Sn-doped Σ9 (221)[1-10] symmetric tilt grain boundary in bcc Mo, Mo-site substitution at the site of greatest compression, GB area per solute 0.89 nm²; r2SCAN meta-GGA (remark: this method missed its lab check); segregation energy from a substitutional site in bulk Mo (negative if bound): -0.35 eV